Relaxed structures from a DFT study of these cases:
- Si on Ga's site with added H near the interface of Al2SiO5 on GaN(0001)
- Si on Ga's site near the interface of Al2SiO5 on GaN(0001)

They can include metastable forms and reference structures, such as a clean host or a free molecule. Learned potentials proposed many of the starting structures, and made any amorphous part.

A periodic cell (Al30Ga74H5N75O76Si16, charge +2), relaxed in r2SCAN:
276
Lattice="11.4785 0 0 -0.4415 11.47 0 0.5053 -0.5656 23.5528" pbc="T T T"
N 3.59 0.927 0.035
N 4.983 6.288 0.026
N 1.001 10.137 0.037
N 0.476 1.67 0.057
N 2.699 3.964 0.076
N 8.076 5.558 0.112
N 10.299 7.849 0.052
N 7.243 8.609 0.071
N 9.395 10.883 0.064
Ga 8.466 0.727 0.486
Ga 5.385 1.495 0.494
Ga 7.572 3.716 0.521
Ga 3.629 7.549 0.5
Ga 5.842 9.855 0.532
Ga 10.693 3.008 0.632
Ga 4.506 4.503 0.558
Ga 1.424 5.295 0.618
Ga 9.905 6.007 0.571
Ga 6.702 6.838 0.634
Ga 0.597 8.336 0.65
Ga 2.821 10.558 0.58
Ga 2.247 2.197 0.684
Ga 8.967 9.094 0.688
Ga -0.318 11.386 0.708
N 8.478 0.68 2.48
N 5.396 1.455 2.487
N 7.6 3.708 2.497
N 4.505 4.477 2.54
N 9.87 6.043 2.539
N 3.597 7.584 2.517
N 5.83 9.912 2.51
N 2.298 2.195 2.619
N 10.697 2.982 2.59
N 1.446 5.296 2.587
N 0.57 8.337 2.592
N 8.985 9.118 2.611
N 2.763 10.621 2.557
N -0.332 11.386 2.633
N 6.74 6.815 2.708
Ga 8.137 5.45 3.079
Ga 4.864 6.27 3.068
Ga 7.19 8.707 3.106
Ga 6.716 0.209 3.166
Ga 3.646 0.926 3.195
Ga 0.536 1.704 3.245
Ga 8.926 2.451 3.165
Ga 5.833 3.229 3.16
Ga 2.752 3.989 3.2
Ga 11.168 4.761 3.206
Ga 1.881 7.067 3.235
Ga 10.289 7.82 3.217
Ga 4.077 9.347 3.172
Ga 1.011 10.121 3.232
Ga 9.373 10.912 3.22
Ga 6.756 6.804 4.988
N 6.719 0.189 5.137
N 8.927 2.463 5.129
N 5.83 3.248 5.139
N 8.098 5.487 5.08
N 4.938 6.29 5.086
N 7.176 8.64 5.106
N 3.634 0.929 5.163
N 0.546 1.701 5.199
N 2.766 3.998 5.18
N 11.153 4.762 5.159
N 1.892 7.064 5.202
N 10.275 7.83 5.173
N 4.078 9.338 5.16
N 0.994 10.123 5.187
N 9.371 10.89 5.173
Ga 11.581 -0.086 5.83
Ga 8.488 0.69 5.792
Ga 5.388 1.461 5.78
Ga 2.318 2.209 5.815
Ga 10.691 2.978 5.784
Ga 7.602 3.727 5.758
Ga 4.525 4.532 5.776
Ga 1.434 5.27 5.798
Ga 9.834 6.042 5.769
Ga 3.666 7.56 5.8
Ga 0.565 8.347 5.825
Ga 8.94 9.101 5.792
Ga 5.829 9.876 5.783
Ga 2.757 10.618 5.822
H 6.378 6.815 6.973
N 8.49 0.688 7.743
N 5.365 1.499 7.732
N 10.687 2.979 7.736
N 7.587 3.741 7.713
N 1.417 5.274 7.747
N 9.791 6.046 7.713
N 5.818 9.875 7.742
N 11.566 -0.099 7.798
N 2.317 2.215 7.79
N 4.521 4.668 7.797
N 3.738 7.452 7.813
N 0.577 8.351 7.782
N 8.903 9.076 7.751
N 2.756 10.59 7.793
N 6.514 6.763 7.977
Ga 6.706 0.222 8.348
Ga 8.053 5.499 8.341
Ga 3.637 0.915 8.427
Ga 0.517 1.7 8.401
Ga 8.932 2.47 8.381
Ga 5.82 3.27 8.388
Ga 2.722 4.013 8.418
Ga 11.128 4.757 8.367
Ga 1.866 7.04 8.409
Ga 10.269 7.823 8.373
Ga 7.141 8.648 8.428
Ga 9.344 10.871 8.433
Si 4.857 6.263 8.489
Ga 4.08 9.325 8.453
Ga 0.987 10.137 8.488
N 8.056 5.552 10.247
N 4.903 6.253 10.245
N 6.698 0.234 10.264
N 8.933 2.495 10.336
N 5.799 3.279 10.321
N 11.148 4.758 10.311
N 1.877 7.052 10.328
N 10.292 7.815 10.303
N 7.127 8.582 10.342
N 3.628 0.91 10.393
N 0.49 1.696 10.359
N 2.724 4.01 10.374
N 4.064 9.294 10.393
N 9.297 10.856 10.409
N 0.969 10.171 10.495
Ga 2.272 2.2 10.9
Ga 7.59 3.792 10.878
Ga 9.82 6.045 10.876
Ga 6.708 6.785 10.894
Ga 5.827 9.905 10.936
Ga 8.427 0.715 10.976
Ga 5.393 1.466 10.954
Ga 10.685 3.006 10.994
Ga 1.406 5.298 10.988
Ga 0.563 8.326 10.962
Ga 8.91 9.027 11.034
Ga 11.476 -0.06 11.063
Ga 4.475 4.493 11.071
Ga 3.598 7.54 11.119
Ga 2.798 10.59 11.143
H 9.03 8.639 12.501
O 6.007 10.425 12.619
O 7.555 3.83 12.715
O 9.765 5.676 12.707
O 6.769 6.38 12.659
O 8.348 1.091 12.835
O 5.446 1.822 12.801
O 2.222 2.096 12.753
O 0.964 8.176 12.757
O 11.082 0.374 12.907
O 11.086 3.159 12.887
O 4.155 4.168 12.919
O 1.159 5.451 12.873
O 3.568 7.021 12.862
O 3.299 10.371 12.893
Al 7.104 2.255 13.425
Al 0.604 1.782 13.531
Al 11.107 4.831 13.515
Al 8.163 5.427 13.524
Al 3.853 2.224 13.617
Al 2.151 6.639 13.803
Al 9.498 0.18 13.894
O 8.131 10.087 14.011
Si 6.443 10.096 14.102
Si 0.544 8.811 14.191
Al 6.31 7.048 14.272
O 1.315 10.201 14.444
Si 2.864 10.767 14.387
Si 4.275 4.753 14.463
O 10.482 8.85 14.47
O 3.455 0.865 14.623
O 8.086 7.034 14.585
O 5.899 8.661 14.575
O 8.779 4.476 14.875
O 5.56 5.589 14.853
Al 8.821 8.62 14.853
O 7.111 2.412 15.09
O 4.077 3.239 15.139
O 2.95 5.512 15.106
O 1.164 7.538 15.083
O 6.482 -0.273 15.177
O 0.789 1.75 15.2
O 11.195 5.256 15.283
O 9.73 0.762 15.466
O 3.549 10.268 15.851
Si 9.763 4.764 16.051
Al 0.096 6.767 16.441
O 8.597 9.209 16.424
Al 1.069 0.849 16.586
Si 6.681 2.45 16.587
Al 5.61 -0.364 16.662
Al 3.635 2.42 16.78
O 5.311 1.536 16.852
O 10.109 3.39 16.892
O 0.758 10.6 16.884
Al 9.498 1.363 17.018
O 1.773 3.526 17.007
Al 2.776 5.061 16.987
O 9.68 6.132 16.958
O 6.625 3.907 17.227
O 2.698 0.994 17.304
O 1.458 6.198 17.43
O 11.151 8.17 17.391
Al 2.652 10.649 17.399
O 7.783 1.616 17.533
Al 11.715 3.258 17.745
O 3.891 6.635 17.7
O 6.702 6.806 17.738
O 4.023 3.914 17.751
Si 8.138 9.705 17.837
O 6.525 10.136 17.763
O 11.307 1.403 17.896
Si 0.385 9.439 17.973
O 9.37 -0.278 18.222
Al 8.425 6.754 18.232
O 2.019 9.072 18.199
O 4.207 10.818 18.222
Si 5.316 6.919 18.533
Al 2.409 7.346 18.45
Al 5.577 4.104 18.596
O 8.437 8.46 18.844
O 11.321 4.108 19.22
Al 5.44 10.081 19.224
O 11.24 10.197 19.22
Al 10.748 0.15 19.255
O 8.817 5.324 19.277
O 4.962 8.314 19.317
Al 7.54 1.73 19.383
O 9.16 2.552 19.47
O 6.208 2.832 19.644
O 5.39 5.601 19.561
Si 9.744 4.104 19.683
O 7.106 0.079 19.957
O 2.088 6.968 20.055
O 10.68 0.9 20.908
O 5.356 10.04 21.09
O 1.755 -0.367 21.302
O 1.417 2.563 21.291
O 10.096 3.831 21.315
O 2.336 4.721 21.295
O 9.393 7.296 21.31
O 7.657 1.961 21.352
O 4.611 2.596 21.416
O 6.365 7.496 21.362
O 0.239 8.653 21.444
O 2.936 9.045 21.359
O 8.048 9.861 21.365
Al 9.433 2.143 21.525
Si 6.238 2.926 21.502
Al 0.462 4.227 21.518
O 6.693 4.473 21.524
Al 5.68 5.876 21.488
O 0.296 6.026 21.462
Si 2.424 6.347 21.492
O 4.062 6.671 21.531
Al 4.615 8.439 21.494
Si 6.763 10.814 21.475
Al 0.832 0.99 21.749
Al 7.94 8.142 21.691
Al 3.049 3.196 21.776
Si 10.887 7.318 21.843
Si 1.528 9.595 21.806
H 4.047 0.365 22.567
H 8.521 5.018 22.643
H 9.908 10.253 22.596
N 7.183 -0.336 23.259
N 9.472 1.932 23.427
N 6.314 2.686 23.419
N 2.315 6.519 23.37
N 11.706 4.166 23.493
N 4.632 8.746 23.482

A periodic cell (Al30Ga74H5N75O76Si16, charge +2), relaxed in r2SCAN:
276
Lattice="11.4785 0 0 -0.4415 11.47 0 0.5053 -0.5656 23.5528" pbc="T T T"
N 3.589 0.928 0.037
N 0.997 10.14 0.045
N 0.471 1.668 0.066
N 2.698 3.967 0.091
N 8.078 5.558 0.084
N 10.284 7.85 0.071
N 7.24 8.613 0.051
N 9.384 10.876 0.084
Ga 8.459 0.728 0.494
Ga 5.386 1.496 0.494
Ga 7.574 3.738 0.545
Ga 3.637 7.539 0.529
Ga 10.688 3.008 0.646
Ga 4.509 4.517 0.575
Ga 1.419 5.3 0.628
Ga 9.88 6.009 0.608
Ga 6.701 6.833 0.619
Ga 5.85 9.839 0.56
Ga 2.819 10.558 0.588
Ga 2.245 2.196 0.688
Ga 0.588 8.336 0.656
Ga 8.94 9.086 0.722
Ga -0.328 11.383 0.717
N 8.473 0.694 2.486
N 5.398 1.451 2.486
N 7.6 3.747 2.524
N 3.616 7.569 2.539
N 5.848 9.886 2.539
N 2.295 2.198 2.622
N 10.692 2.986 2.6
N 4.51 4.501 2.558
N 1.43 5.301 2.592
N 9.829 6.045 2.577
N 6.729 6.818 2.587
N 0.566 8.338 2.598
N 8.95 9.106 2.647
N 2.76 10.623 2.563
N -0.342 11.384 2.641
Ga 4.948 6.295 3.136
Ga 6.718 0.195 3.162
Ga 3.646 0.93 3.189
Ga 0.53 1.707 3.244
Ga 8.913 2.474 3.166
Ga 5.836 3.233 3.151
Ga 2.75 4.002 3.186
Ga 11.145 4.772 3.208
Ga 8.05 5.531 3.17
Ga 1.887 7.068 3.228
Ga 10.278 7.823 3.224
Ga 7.159 8.602 3.194
Ga 4.081 9.346 3.168
Ga 1.006 10.122 3.231
Ga 9.353 10.906 3.217
N 6.72 0.194 5.138
N 8.925 2.475 5.135
N 5.833 3.243 5.132
N 4.95 6.3 5.112
N 3.632 0.936 5.163
N 0.542 1.706 5.202
N 2.747 4 5.168
N 11.147 4.771 5.166
N 8.047 5.537 5.15
N 1.881 7.071 5.198
N 10.276 7.839 5.185
N 7.157 8.602 5.169
N 4.073 9.351 5.16
N 0.992 10.129 5.191
N 9.366 10.901 5.173
Ga 4.514 4.526 5.722
Ga 6.706 6.808 5.718
Ga 11.575 -0.079 5.818
Ga 8.486 0.702 5.783
Ga 5.39 1.465 5.765
Ga 2.314 2.216 5.802
Ga 10.689 2.988 5.778
Ga 7.602 3.744 5.754
Ga 1.43 5.28 5.789
Ga 9.821 6.048 5.762
Ga 3.656 7.566 5.76
Ga 0.563 8.353 5.82
Ga 8.931 9.111 5.778
Ga 5.831 9.883 5.774
Ga 2.756 10.625 5.811
N 8.496 0.702 7.742
N 5.37 1.497 7.728
N 10.696 2.994 7.737
N 7.594 3.75 7.723
N 4.534 4.661 7.733
N 9.81 6.055 7.715
N 6.573 6.775 7.728
N 8.916 9.09 7.744
N 5.816 9.889 7.744
N 11.569 -0.085 7.792
N 2.325 2.232 7.79
N 1.434 5.295 7.753
N 3.754 7.468 7.795
N 0.598 8.357 7.79
N 2.762 10.6 7.795
Ga 6.717 0.224 8.334
Ga 8.047 5.541 8.3
Si 4.958 6.29 8.271
Ga 10.277 7.834 8.344
Ga 7.135 8.606 8.343
Ga 3.641 0.927 8.408
Ga 0.522 1.714 8.385
Ga 8.939 2.486 8.369
Ga 5.824 3.266 8.35
Ga 2.747 4.037 8.392
Ga 11.141 4.773 8.355
Ga 1.903 7.055 8.407
Ga 4.088 9.326 8.43
Ga 9.346 10.879 8.415
Ga 0.989 10.153 8.464
H 5.841 5.33 9.881
N 5.154 6.079 10.062
N 8.072 5.577 10.233
N 6.709 0.252 10.257
N 0.492 1.711 10.349
N 8.945 2.512 10.333
N 5.799 3.298 10.312
N 11.168 4.776 10.308
N 1.9 7.085 10.345
N 10.283 7.829 10.281
N 7.133 8.626 10.283
N 3.637 0.94 10.391
N 2.718 4.031 10.365
N 4.068 9.314 10.388
N 9.306 10.876 10.401
N 0.971 10.196 10.479
Ga 5.411 1.482 10.937
Ga 2.262 2.218 10.888
Ga 7.61 3.806 10.868
Ga 9.837 6.054 10.856
Ga 6.807 6.882 10.922
Ga 0.521 8.36 10.927
Ga 5.844 9.931 10.911
Ga 8.441 0.735 10.965
Ga 10.695 3.024 10.985
Ga 1.412 5.325 10.992
Ga 8.913 9.055 10.999
Ga 11.478 -0.038 11.053
Ga 4.426 4.443 11.111
Ga 2.786 10.65 11.123
Ga 3.376 7.82 11.342
H 8.949 8.597 12.455
O 5.974 10.41 12.614
O 2.221 2.112 12.742
O 7.554 3.838 12.706
O 9.769 5.684 12.692
O 6.747 6.38 12.654
O 0.962 8.188 12.706
O 8.348 1.092 12.83
O 5.454 1.835 12.784
O 11.086 0.376 12.902
O 11.084 3.159 12.882
O 4.145 4.163 12.946
O 1.167 5.436 12.885
O 3.569 7.002 12.912
O 3.258 10.197 12.856
Al 7.111 2.26 13.42
Al 0.606 1.786 13.525
Al 11.096 4.827 13.515
Al 8.172 5.425 13.516
Al 3.854 2.186 13.608
Al 9.5 0.18 13.887
Al 2.17 6.547 13.875
O 8.133 10.079 13.98
Si 6.445 10.087 14.09
Si 0.539 8.772 14.158
Al 6.312 7.03 14.287
O 10.475 8.796 14.426
O 1.304 10.158 14.442
Si 2.864 10.678 14.355
O 3.479 0.773 14.515
Si 4.3 4.698 14.504
O 8.087 7.019 14.579
O 5.906 8.648 14.564
O 8.811 4.462 14.846
Al 8.819 8.612 14.837
O 5.579 5.555 14.859
O 7.106 2.413 15.084
O 4.081 3.178 15.144
O 2.977 5.464 15.144
O 1.16 7.501 15.056
O 6.488 -0.285 15.168
O 0.819 1.747 15.191
O 11.211 5.237 15.283
O 9.742 0.753 15.46
O 3.551 10.218 15.826
Si 9.774 4.74 16.044
Al 0.089 6.746 16.447
O 8.596 9.233 16.394
Al 1.073 0.834 16.575
Si 6.688 2.436 16.589
Al 5.626 -0.379 16.661
Al 3.645 2.414 16.82
O 5.318 1.521 16.85
O 10.118 3.36 16.87
O 9.683 6.109 16.948
O 0.76 10.588 16.872
Al 9.504 1.342 17.021
O 1.794 3.507 17.036
Al 2.786 5.051 17.04
O 6.635 3.896 17.222
O 2.715 0.968 17.262
O 1.458 6.193 17.432
O 11.145 8.168 17.36
Al 2.658 10.62 17.372
O 7.788 1.599 17.527
Al 0.239 3.238 17.742
O 3.884 6.608 17.707
O 6.701 6.787 17.719
O 4.046 3.905 17.764
Si 8.143 9.699 17.821
O 6.531 10.134 17.755
O 11.32 1.386 17.891
Si 0.382 9.428 17.961
O 9.379 -0.287 18.216
Al 8.421 6.732 18.23
O 2.016 9.056 18.184
O 4.207 10.8 18.201
Si 5.32 6.909 18.529
Al 2.41 7.34 18.464
Al 5.606 4.102 18.608
O 8.446 8.444 18.809
O 11.311 4.114 19.186
Al 5.44 10.072 19.221
O 11.239 10.18 19.211
Al 10.751 0.137 19.266
O 8.811 5.307 19.271
O 4.963 8.313 19.278
Al 7.544 1.721 19.391
O 9.164 2.541 19.454
O 6.208 2.817 19.641
O 5.399 5.6 19.559
Si 9.748 4.091 19.676
O 7.095 0.072 19.956
O 2.065 6.965 20.062
O 10.68 0.896 20.911
O 5.349 10.029 21.086
O 1.745 -0.37 21.302
O 1.414 2.568 21.308
O 10.108 3.816 21.304
O 2.33 4.726 21.312
O 9.387 7.299 21.304
O 8.045 9.859 21.345
O 7.661 1.959 21.351
O 4.612 2.605 21.42
O 6.356 7.501 21.353
O 2.93 9.044 21.368
Al 9.434 2.138 21.543
Si 6.242 2.929 21.517
O 6.698 4.473 21.508
Al 5.675 5.876 21.508
O 0.283 6.024 21.48
Si 2.421 6.353 21.502
O 4.055 6.68 21.512
Al 4.61 8.44 21.53
O 0.231 8.65 21.459
Si 6.757 10.805 21.478
Al 0.458 4.232 21.564
Al 7.933 8.142 21.698
Al 0.831 0.991 21.76
Al 3.051 3.203 21.792
Si 1.52 9.594 21.817
Si 10.874 7.317 21.861
H 4.043 0.364 22.569
H 8.548 5.004 22.616
H 9.895 10.232 22.617
N 7.18 -0.341 23.259
N 9.468 1.936 23.44
N 6.317 2.692 23.427
N 2.316 6.524 23.379
N 11.694 4.172 23.519
N 5.478 5.719 23.542
N 4.632 8.742 23.502

A periodic cell (Al30Ga74H5N75O76Si16, charge +2), relaxed in HSE06:
276
Lattice="11.4785 0 0 -0.4415 11.47 0 0.5053 -0.5656 23.5528" pbc="T T T"
N 3.587 0.928 0.044
N 4.979 6.286 0.039
N 0.998 10.137 0.049
N 0.474 1.669 0.063
N 2.697 3.963 0.089
N 8.073 5.556 0.121
N 10.297 7.848 0.064
N 7.239 8.604 0.088
N 9.39 10.882 0.07
Ga 8.464 0.727 0.485
Ga 5.383 1.494 0.496
Ga 7.571 3.712 0.52
Ga 3.626 7.55 0.502
Ga 5.839 9.855 0.535
Ga 10.69 3.006 0.634
Ga 4.505 4.5 0.562
Ga 1.425 5.297 0.625
Ga 9.9 6.008 0.582
Ga 6.698 6.833 0.642
Ga 2.818 10.56 0.588
Ga 2.244 2.196 0.691
Ga 0.595 8.336 0.657
Ga 8.964 9.094 0.695
Ga -0.323 11.387 0.713
N 8.475 0.681 2.48
N 5.394 1.455 2.489
N 7.598 3.705 2.498
N 4.503 4.476 2.545
N 9.867 6.043 2.547
N 3.595 7.584 2.52
N 5.827 9.912 2.512
N 2.295 2.195 2.624
N 10.693 2.982 2.592
N 1.444 5.297 2.592
N 0.567 8.337 2.599
N 8.982 9.118 2.616
N 2.76 10.622 2.563
N -0.335 11.386 2.636
N 6.737 6.813 2.718
Ga 8.135 5.445 3.081
Ga 4.858 6.269 3.07
Ga 7.187 8.71 3.107
Ga 6.713 0.21 3.167
Ga 3.644 0.926 3.197
Ga 0.533 1.704 3.247
Ga 8.923 2.45 3.166
Ga 5.832 3.228 3.161
Ga 2.749 3.989 3.202
Ga 11.166 4.76 3.207
Ga 1.878 7.068 3.238
Ga 10.285 7.821 3.221
Ga 4.074 9.347 3.174
Ga 1.008 10.122 3.234
Ga 9.369 10.913 3.221
Ga 6.755 6.804 4.975
N 6.716 0.189 5.137
N 8.923 2.462 5.128
N 5.827 3.248 5.139
N 8.093 5.487 5.079
N 4.938 6.291 5.088
N 7.172 8.639 5.105
N 3.632 0.929 5.164
N 0.543 1.701 5.199
N 2.764 3.998 5.181
N 11.15 4.762 5.16
N 1.89 7.065 5.203
N 10.271 7.83 5.175
N 4.075 9.338 5.161
N 0.991 10.123 5.188
N 9.367 10.891 5.173
Ga 11.577 -0.085 5.828
Ga 8.484 0.69 5.791
Ga 5.386 1.462 5.779
Ga 2.315 2.209 5.813
Ga 10.687 2.977 5.782
Ga 7.599 3.727 5.756
Ga 4.523 4.533 5.774
Ga 1.432 5.27 5.795
Ga 9.83 6.042 5.766
Ga 3.664 7.56 5.798
Ga 0.562 8.347 5.822
Ga 8.935 9.101 5.79
Ga 5.826 9.876 5.782
Ga 2.754 10.618 5.82
H 6.354 6.809 6.974
N 8.484 0.689 7.741
N 5.363 1.499 7.731
N 10.683 2.979 7.733
N 7.582 3.741 7.71
N 1.413 5.274 7.743
N 9.785 6.046 7.709
N 8.897 9.076 7.747
N 5.813 9.875 7.739
N 11.562 -0.098 7.794
N 2.314 2.217 7.787
N 4.517 4.669 7.796
N 3.735 7.451 7.812
N 0.573 8.351 7.778
N 2.753 10.591 7.791
N 6.507 6.762 7.973
Ga 6.702 0.221 8.347
Ga 8.046 5.499 8.336
Ga 3.633 0.917 8.422
Ga 0.514 1.701 8.395
Ga 8.928 2.47 8.377
Ga 5.817 3.27 8.385
Ga 2.718 4.015 8.414
Ga 11.124 4.758 8.359
Ga 1.861 7.039 8.401
Ga 10.264 7.823 8.365
Ga 7.135 8.646 8.422
Ga 9.34 10.872 8.426
Si 4.852 6.262 8.488
Ga 4.077 9.325 8.45
Ga 0.982 10.138 8.481
N 8.052 5.551 10.239
N 4.898 6.252 10.242
N 6.693 0.234 10.263
N 8.931 2.497 10.331
N 5.796 3.28 10.318
N 11.144 4.759 10.301
N 1.869 7.052 10.318
N 10.288 7.814 10.293
N 7.12 8.581 10.335
N 3.626 0.913 10.386
N 0.488 1.698 10.351
N 2.718 4.01 10.367
N 4.059 9.294 10.389
N 9.293 10.86 10.4
N 0.963 10.173 10.484
Ga 2.268 2.2 10.895
Ga 7.587 3.792 10.876
Ga 9.817 6.045 10.864
Ga 6.706 6.784 10.886
Ga 5.822 9.905 10.933
Ga 8.424 0.719 10.969
Ga 5.389 1.469 10.951
Ga 10.684 3.008 10.986
Ga 1.4 5.3 10.98
Ga 0.557 8.329 10.951
Ga 8.905 9.028 11.018
Ga 11.471 -0.055 11.053
Ga 4.468 4.491 11.062
Ga 3.588 7.537 11.108
Ga 2.792 10.594 11.131
H 9.029 8.642 12.492
O 6.78 6.381 12.65
O 6 10.409 12.62
O 2.219 2.096 12.747
O 7.554 3.828 12.712
O 9.765 5.673 12.691
O 0.957 8.182 12.743
O 8.34 1.092 12.828
O 5.444 1.828 12.799
O 3.553 7.015 12.847
O 11.075 0.383 12.895
O 11.09 3.162 12.877
O 4.151 4.165 12.912
O 1.149 5.451 12.863
O 3.283 10.397 12.884
Al 7.103 2.258 13.429
Al 0.602 1.784 13.525
Al 11.1 4.832 13.509
Al 8.17 5.427 13.514
Al 3.849 2.224 13.612
Al 2.149 6.626 13.793
Al 9.494 0.185 13.885
O 8.137 10.086 13.995
Si 6.451 10.088 14.098
Si 0.546 8.802 14.181
Al 6.322 7.042 14.262
O 1.321 10.185 14.447
Si 2.859 10.773 14.381
Si 4.276 4.751 14.453
O 10.485 8.843 14.462
O 3.444 0.87 14.622
O 8.095 7.03 14.574
O 5.917 8.652 14.569
O 5.559 5.589 14.833
Al 8.825 8.62 14.839
O 8.803 4.479 14.856
O 7.118 2.41 15.095
O 4.084 3.239 15.131
O 2.954 5.505 15.099
O 1.165 7.527 15.065
O 6.494 -0.289 15.18
O 0.782 1.735 15.192
O 11.203 5.259 15.276
O 9.72 0.761 15.455
O 3.555 10.277 15.838
Si 9.775 4.766 16.041
Al 0.108 6.766 16.432
O 8.589 9.212 16.406
Al 1.087 0.854 16.582
Si 6.689 2.442 16.592
Al 5.616 -0.371 16.656
O 5.322 1.527 16.848
Al 3.65 2.414 16.769
O 10.114 3.392 16.879
O 0.784 10.607 16.887
Al 9.5 1.337 17.013
O 1.775 3.518 16.995
Al 2.778 5.049 16.98
O 9.688 6.129 16.951
O 6.619 3.892 17.237
O 2.713 0.995 17.3
O 1.47 6.195 17.422
O 11.172 8.174 17.373
Al 2.663 10.647 17.388
O 7.794 1.617 17.544
Al 11.713 3.253 17.723
O 4.022 3.904 17.746
O 3.898 6.623 17.709
O 6.708 6.786 17.763
Si 8.147 9.694 17.826
O 6.538 10.13 17.774
O 11.308 1.397 17.883
Si 0.404 9.438 17.964
O 9.383 -0.288 18.211
Al 8.435 6.741 18.231
O 2.032 9.064 18.189
O 4.219 10.804 18.21
Si 5.318 6.904 18.545
Al 2.417 7.337 18.451
Al 5.571 4.094 18.602
O 8.458 8.448 18.822
Al 10.759 0.147 19.246
O 11.328 4.097 19.197
Al 5.446 10.065 19.22
O 11.255 10.197 19.206
O 8.842 5.321 19.277
O 4.968 8.303 19.319
Al 7.543 1.734 19.397
O 9.165 2.552 19.485
O 5.379 5.589 19.572
O 6.205 2.83 19.656
Si 9.765 4.099 19.677
O 7.116 0.08 19.975
O 2.091 6.964 20.056
O 10.69 0.9 20.899
O 5.354 10.032 21.084
O 1.753 -0.37 21.318
O 1.421 2.567 21.312
O 10.121 3.83 21.308
O 2.331 4.723 21.316
O 9.394 7.297 21.331
O 7.66 1.975 21.358
O 4.611 2.612 21.426
O 6.358 7.49 21.379
O 2.929 9.037 21.376
O 8.037 9.842 21.376
Al 9.44 2.147 21.515
Si 6.238 2.932 21.508
O 6.685 4.478 21.537
Al 5.668 5.874 21.501
O 0.313 6.035 21.481
Si 2.41 6.351 21.5
O 4.053 6.671 21.543
Al 4.61 8.436 21.506
O 0.236 8.655 21.461
Si 6.76 10.802 21.479
Al 0.47 4.229 21.551
Al 7.933 8.129 21.713
Al 0.833 0.992 21.754
Al 3.05 3.201 21.791
Si 1.525 9.594 21.821
Si 10.889 7.32 21.859
H 4.041 0.367 22.578
H 9.904 10.248 22.605
H 8.516 5.018 22.655
N 7.181 -0.339 23.259
N 9.473 1.931 23.423
N 6.314 2.684 23.424
N 2.313 6.521 23.38
N 11.703 4.169 23.51
N 4.629 8.749 23.491
